DFT results

Task: estimate the r²SCAN+rVV10 result for monoclinic PaCaK$_{2}$Se$_{4}$ (space group P2/m).
Answer: electric field gradient V$_{zz}$ at Ca 0.88 ×10²¹ V/m², Ca-site field-gradient asymmetry parameter 0.03, unsigned quadrupole coupling constant (QCC) of Ca 0.871 MHz and highest pure quadrupole resonance frequency of calcium 0.187 MHz

Task: estimate the DFT-r2SCAN result for Chevrel-phase Mo$_{6}$MnSe$_{8}$ (space group R$\bar{3}$).
Answer: manganese 3d occupation number per atom 5.3, mean energy of the filled manganese 3d states measured from the Fermi level -4.01 eV, molybdenum 4d occupation number per atom 5.2, mean energy of the filled molybdenum 4d states measured from the Fermi level -2.44 eV, selenium 4p occupation number per atom 4.5 and mean energy of the filled selenium 4p states measured from the Fermi level -3.42 eV

Q: What does DFT-r2SCAN give for orthorhombic Ni$_{2}$SiP (space group Pmmn)?
A: The product of resistivity and electron mean free path along the least favourable axis is 11.1 ×10⁻¹⁶ Ω m².

Task: estimate the DFT-r2SCAN result for monoclinic Au$_{3}$ZrSc$_{2}$ (space group P2/m).
Answer: electric field gradient V$_{zz}$ at Sc -1.12 ×10²¹ V/m², Sc-site field-gradient asymmetry parameter 0.06, unsigned quadrupole coupling constant (QCC) of Sc 5.98 MHz, highest pure quadrupole resonance frequency of scandium 1.28 MHz, electric field gradient V$_{zz}$ at Zr -3.03 ×10²¹ V/m² and Zr-site field-gradient asymmetry parameter 0.36

Task: estimate the r²SCAN+rVV10 result for monoclinic Ba$_{3}$P$_{2}$Se$_{8}$ (space group P2$_{1}$/c).
Answer: bandgap pressure coefficient α$_{P}$ -59.8 meV/GPa, theoretical band gap volume deformation potential 1.99 eV, theoretical change in the smallest direct energy gap per unit volumetric strain 1.99 eV and B 33.3 GPa

Task: estimate the DFT-r2SCAN result for orthorhombic Nd<sub>3</sub>NiGa<sub>10</sub> (space group Pmmm).
Answer: electric field gradient V$_{zz}$ at Ni -1.94 ×10²¹ V/m², Ni-site field-gradient asymmetry parameter 0.27, unsigned quadrupole coupling constant (QCC) of Ni 7.58 MHz and highest pure quadrupole resonance frequency of nickel 3.84 MHz

Task: estimate the DFT-r2SCAN result for monoclinic W$_{2}$InCuO$_{8}$ (space group C2/c).
Answer: average partial charge on copper by Bader partitioning 1.00 e, average partial charge on indium by Bader partitioning 2.07 e, average partial charge on tungsten by Bader partitioning 3.06 e and average partial charge on oxygen by Bader partitioning -1.15 e

Q: What does DFT-HSE06 give for monoclinic Bi$_{2}$AcCs$_{3}$Se$_{6}$ (space group C2/m)?
A: The theoretical minimum direct band gap is 2.67 eV, the theoretical band gap in the presence of spin-orbit coupling is 2.04 eV and the theoretical min. direct gap (incl. SOC) is 2.05 eV.

Q: What does r²SCAN+rVV10 give for monoclinic VNp$_{2}$Cs$_{2}$Se$_{6}$ (space group C2/m)?
A: The E above hull is 39 meV atom⁻¹, the E$_{coh}$ per atom is 4.49 eV atom⁻¹, the theoretical density is 5.85 g/cc and the heat of formation with spin-orbit effects included is -1.523 eV atom⁻¹.

Task: estimate the DFT-r2SCAN result for orthorhombic GaTi$_{3}$ (space group Pmmn).
Answer: volume scaling exponent of the magnetic moment 11.7 and B 120 GPa

Task: estimate the DFT-r2SCAN result for TaFe4Al3 (space group P4/mmm).
Answer: plasma frequency 2.26 eV, r.m.s. Fermi speed 3.18 ×10⁵ m/s, ρ$_{0λ}$ product 33.1 ×10⁻¹⁶ Ω m², minimum unscreened plasma frequency 1.90 eV, Drude plasma energy (maximum over directions) 2.42 eV and ρ$_{0λ}$ along the best axis 30.2 ×10⁻¹⁶ Ω m²

Q: What does DFT-r2SCAN give for orthorhombic ZnAgSc$_{2}$ (space group Cmcm) (remark: metallic, and in good metals electrons carry most of the heat)?
A: The Wiedemann–Franz electronic thermal conductivity at 300 K is 22 W/(m·K), the bulk modulus divided by modulus of rigidity is 2.30, the longitudinal wave speed c$_{L}$ is 4.86 km/s, the shear sound velocity is 2.55 km/s, the mean sound velocity v$_{m}$ is 2.85 km/s, the Debye temperature T$_{D}$ is 317 K and the κ$_{L}$,min is 0.77 W/(m·K).

Task: estimate the DFT-r2SCAN result for K2SnCl2F4 (space group I4/mmm).
Answer: stiffness matrix element C$_{11}$ 29.8 GPa, stiffness matrix element C$_{12}$ 9.5 GPa, stiffness matrix element C$_{13}$ 15.0 GPa, stiffness matrix element C$_{33}$ 34.7 GPa, stiffness matrix element C$_{44}$ 3.6 GPa and stiffness matrix element C$_{66}$ 3.2 GPa

Q: What does DFT-r2SCAN give for MgHfZn2 (space group P4/mmm)?
A: The product of resistivity and electron mean free path along the least favourable axis is 12.6 ×10⁻¹⁶ Ω m².

Q: What does DFT-r2SCAN give for orthorhombic Ti$_{5}$As$_{2}$S (space group Pbam)?
A: The 400–700 nm absorption cross section per volume of a sphere in water in the small-particle limit is 17 μm²/μm³ and the 700–1350 nm absorption cross section per volume of a sphere in water in the small-particle limit is 4.6 μm²/μm³.

Q: What does DFT-r2SCAN give for cubic Co$_{16}$Mg$_{6}$Si$_{7}$ (space group Fm$\bar{3}$m)?
A: The electric field gradient V$_{zz}$ at Mg is 0.75 ×10²¹ V/m², the Mg-site field-gradient asymmetry parameter is 0.00, the unsigned quadrupole coupling constant (QCC) of Mg is 3.59 MHz and the highest pure quadrupole resonance frequency of magnesium is 1.08 MHz.